Computed values

According to r2SCAN+rVV10, bilayer NbTe2 has a normal interface stiffness (Knn) of 75.6 GPa/nm, a tangential interface stiffness (Kt) of 29.8 GPa/nm and an interlayer gap d_gap (nucleus to nucleus) of 2.69 Å.
At the r2SCAN+rVV10 level, the TaOsSe4 homobilayer shows a normal interface stiffness (Knn) of 58.0 GPa/nm, a tangential interface stiffness (Kt) of 19.6 GPa/nm and an interlayer gap d_gap (nucleus to nucleus) of 2.70 Å.
At the r2SCAN+rVV10 level, the CdBr2 homobilayer (remark: this method failed a lab check: normal stiffness) shows a normal interface stiffness (Knn) of 38.2 GPa/nm.
At the r2SCAN+rVV10 level, the Bi2Te3 homobilayer shows a normal interface stiffness (Knn) of 33.1 GPa/nm, a tangential interface stiffness (Kt) of 17.2 GPa/nm and an interlayer gap d_gap (nucleus to nucleus) of 2.99 Å.
According to r2SCAN+rVV10, the Nb2PdSe6 homobilayer has a normal interface stiffness (Knn) of 62.7 GPa/nm, a tangential interface stiffness (Kt) of 22.1 GPa/nm and an interlayer gap d_gap (nucleus to nucleus) of 2.36 Å.
At the r2SCAN+rVV10 level, bilayer YAgP2Se6 shows a normal interface stiffness (Knn) of 41.1 GPa/nm, a tangential interface stiffness (Kt) of 17.5 GPa/nm and an interlayer gap d_gap (nucleus to nucleus) of 3.15 Å.
According to r2SCAN+rVV10, the La2PI2 homobilayer (remark: this method failed a lab check: normal stiffness) has a normal interface stiffness (Knn) of 33.9 GPa/nm.
According to r2SCAN+rVV10, bilayer LaSe3 has a normal interface stiffness (Knn) of 54.8 GPa/nm, a tangential interface stiffness (Kt) of 13.3 GPa/nm and an interlayer gap d_gap (nucleus to nucleus) of 3.53 Å.
According to r2SCAN+rVV10, the Al2Si2O5(OH)4 bilayer (space group No. 1) (remark: this method failed a lab check: normal stiffness) has a normal interface stiffness (Knn) of 96.5 GPa/nm.
According to r2SCAN+rVV10, bilayer SrBi2O4 (remark: this method failed a lab check: normal stiffness) has a normal interface stiffness (Knn) of 60.3 GPa/nm.
At the r2SCAN+rVV10 level, the PtO2 homobilayer (remark: this method failed a lab check: normal stiffness) shows a normal interface stiffness (Knn) of 136 GPa/nm.
At the r2SCAN+rVV10 level, the AgNH3Br homobilayer (remark: this method failed a lab check: normal stiffness) shows a normal interface stiffness (Knn) of 49.9 GPa/nm.